At the r2SCAN meta-GGA level, an O vacancy with added S near the interface of amorphous ZrO2 on amorphous Al2O3 (0.1 Å into the amorphous Al2O3 from interface 1) (remark: one site in one model; the same calculation in HSE06 missed its lab check) shows a transition level above valence band of amorphous ZrO2 (+2/0) of 1.42 eV.